With DFT-r2SCAN, we obtain for Mo in an interstitial position in Ti2N [P42/mnm] (remark: not checked against measurements; a lower, disordered structure isn't counted) an E_sol(Mo) vs. bulk Mo of 6.09 eV.

Calculations on O trapped at a vacancy of Rh in RhAl [Pm-3m] (O next to 4 Al and 1 Rh, including the vacancy's formation, O taken from O2 gas, removed Rh referred to the pure element) with RPBE on rescaled r2SCAN geometries (remark: not checked against measurements) yield a dissolution energy neglecting zero-point vibrations of 0.17 eV and a ZPE-corrected solution energy (ZPE from r2SCAN) of 0.19 eV.

Calculations on one He atom in SiO2 (amorphous) (lowest-energy site in one cell, centered 3.07 Å from the nearest atom of the pristine glass, shortest contact He–O 3.07 Å) with r2SCAN+rVV10 (remark: not checked against measurements; a learned potential made the glass) yield a binding energy of the dissolved species in the host (free gas as zero, negative if bound) of -0.04 eV and a zero-point energy correction to the solution energy of 0.01 eV.

With r2SCAN+rVV10, we obtain for one He atom in amorphous SiOCN with 11% H (modelled as Si40O40N18C10H14) (at one cell's lowest site, centred 3.01 Å from the nearest atom of the undisturbed glass, closest contact He to H 3.01 Å) (remark: not checked against measurements; the glass is a bond-switching model) a binding energy of the dissolved species in the host (free gas as zero, negative if bound) of -0.04 eV and a zero-point energy correction to the solution energy of 0.01 eV.

Calculations on one Ne atom in AlN (amorphous) (lowest-energy site in one cell, centered 2.47 Å from the nearest atom of the pristine glass, shortest contact Ne–Al 2.52 Å) with r2SCAN+rVV10 (remark: not checked against measurements; a learned potential made the glass) yield a binding energy of the dissolved species in the host (free gas as zero, negative if bound) of 0.39 eV and a zero-point energy correction to the solution energy of 0.03 eV.

With PBEsol on r2SCAN geometries, we obtain for an extra Ag atom in amorphous Cu50Zr50 (relaxed from the largest voids, mean over sites) (remark: not checked against measurements; a learned potential made the glass) an incorporation energy with respect to bulk Ag of 0.49 eV.

With PBEsol on r2SCAN geometries, we obtain for an extra Cu atom in amorphous SiO2 with one OH group per six Si (q = 0, ensemble mean over amorphous models, lowest-energy site in each) (remark: not checked against measurements; the glass is a bond-switching model) an incorporation energy with respect to bulk Cu of 3.07 eV and a solution energy relative to an isolated Cu atom of -1.01 eV.

Calculations on substitutional Mn in Ti [P63/mmc] with optB86b-vdW on r2SCAN geometries (remark: not checked against measurements) yield an E_sol(Mn) vs. bulk Mn of 0.38 eV.

Calculations on borosilicate glass with 4 B per 15 Si and one extra Ru atom (total charge +1, EF halfway between the band edges, sample mean over cells with the metal at each cell's lowest-energy site) with DFT-r2SCAN (remark: not checked against measurements; the glass is a bond-switching model) yield an incorporation energy with respect to bulk Ru of 4.83 eV and a solution energy relative to an isolated Ru atom of -1.45 eV.

Calculations on F bound to the Al vacancy in TiAlN2 [I41/amd] (F next to 1 Al and 2 Ti and 4 N, one Ti atom moved from its own site to a site of Al, including the vacancy's formation, F taken from F2 gas, removed Al referred to the pure element) with RPBE on rescaled r2SCAN geometries (remark: not checked against measurements) yield a dissolution energy neglecting zero-point vibrations of 1.74 eV and a ZPE-corrected solution energy (ZPE from r2SCAN) of 1.79 eV.

Calculations on manganese interstitial in amorphous SiO2 (total charge +1, EF halfway between the band edges, sample mean over cells with the metal at each cell's lowest-energy site) with r2SCAN+rVV10 on r2SCAN geometries (remark: not checked against measurements; a learned potential made the glass) yield an incorporation energy with respect to bulk Mn of 1.83 eV and a solution energy relative to an isolated Mn atom of -1.63 eV.

Calculations on lead interstitial in amorphous Si3N4 (total charge +2, EF halfway between the band edges, sample mean over cells with the metal at each cell's lowest-energy site) with PBEsol on r2SCAN geometries (remark: not checked against measurements; a learned potential made the glass; the guest binds to a flaw of the glass in some cells) yield an incorporation energy with respect to bulk Pb of 2.24 eV and a solution energy relative to an isolated Pb atom of -1.11 eV.

Calculations on Li on Si's site in TiSi2 [Fddd] with DFT-r2SCAN (remark: not checked against measurements) yield a dissolution energy of Li with elemental bulk Li and Si as reference states of 1.51 eV.

With r2SCAN+rVV10 on rescaled r2SCAN geometries, we obtain for I trapped at a vacancy of Al in CuAl2 [I4/mcm] (I next to 4 Cu and 11 Al, including the vacancy's formation, I taken from I2 gas, removed Al referred to the pure element) (remark: not checked against measurements) a dissolution energy neglecting zero-point vibrations of 2.55 eV and a ZPE-corrected solution energy (ZPE from r2SCAN) of 2.56 eV.

Calculations on one Ne atom in amorphous HfSiO4 (at one cell's lowest site, centred 2.74 Å from the nearest atom of the undisturbed glass, closest contact Ne to O 2.75 Å) with r2SCAN on r2SCAN+rVV10 geometries (remark: not checked against measurements; a learned potential made the glass) yield a binding energy of the dissolved species in the host (free gas as zero, negative if bound) of -0.03 eV.

With r2SCAN on r2SCAN+rVV10 geometries, we obtain for one H2 molecule in borosilicate glass with an atomic ratio B:Si = 4:15 (modeled as Si30B8O72) (lowest-energy site in one cell, centered 3.07 Å from the nearest atom of the pristine glass, shortest contact H–O 2.75 Å) (remark: not checked against measurements; the glass is a bond-switching model) a binding energy of the dissolved species in the host (free gas as zero, negative if bound) of -0.04 eV.

Calculations on a Ge substitutional on Al in RuAl [Pm-3m] with PBEsol on r2SCAN geometries (remark: not checked against measurements) yield a dissolution energy of Ge with elemental bulk Ge and Al as reference states of 0.27 eV.

With RPBE on rescaled r2SCAN geometries, we obtain for H in an interstitial position in ZrC [Fm-3m] (ground-state configuration, H adjacent to 1 C, H2 gas as the H reservoir) (remark: not checked against measurements) a dissolution energy neglecting zero-point vibrations of 0.76 eV and a ZPE-corrected solution energy (ZPE from r2SCAN) of 0.93 eV.

Calculations on Ru in an interstitial position in IrO2 [P42/mnm] with RPBE on r2SCAN geometries (remark: not checked against measurements) yield an E_sol(Ru) vs. bulk Ru of 4.76 eV.

With PBE0-D3(BJ) on r2SCAN+rVV10 geometries, we obtain for one Ne atom in carbon-doped oxide (SiCOH) with two CH3 for every three Si (amorphous Si27C18O45H54 model) (lowest-energy site in one cell, centered 3.18 Å from the nearest atom of the pristine glass, shortest contact Ne–H 3.13 Å) (remark: not checked against measurements; the glass is a bond-switching model) a binding energy of the dissolved species in the host (free gas as zero, negative if bound) of -0.09 eV.

Calculations on sodium interstitial in amorphous Si2N2O (total charge +1, EF halfway between the band edges, sample mean over cells with the metal at each cell's lowest-energy site) with DD-PBE0 on r2SCAN geometries (remark: not checked against measurements; a learned potential made the glass; the guest binds to a flaw of the glass in some cells) yield a solution energy relative to an isolated Na atom of -2.44 eV.

Calculations on Ta in an interstitial position in Mo2N [I41/amd] with PBEsol on r2SCAN geometries (remark: not checked against measurements; the host's order may not be its lowest; the perfect host can distort, which makes this less sure; the whole cell distorts, so it may depend on the cell's size; a lower, rearranged form of the interstitial may be missing; it pushes an atom of Mo off its site) yield an E_sol(Ta) vs. bulk Ta of 6.10 eV.

With rev-vdW-DF2 on r2SCAN+rVV10 geometries, we obtain for one H2O molecule in ZrO2 (amorphous) (lowest-energy site in one cell, centered 2.34 Å from the nearest atom of the pristine glass, shortest contact H–O 1.57 Å) (remark: not checked against measurements; a learned potential made the glass; for the intact gas, which may also react with the glass) a binding energy of the dissolved species in the host (free gas as zero, negative if bound) of -0.77 eV.

With r2SCAN+rVV10, we obtain for one HCl molecule in amorphous SiO2 (OH/Si = 1/6, modeled as Si36O75H6) (lowest-energy site in one cell, centered 2.8 Å from the nearest atom of the pristine glass, shortest contact H–O 1.86 Å) (remark: not checked against measurements; the glass is a bond-switching model) a binding energy of the dissolved species in the host (free gas as zero, negative if bound) of -0.47 eV and a zero-point energy correction to the solution energy of 0.06 eV.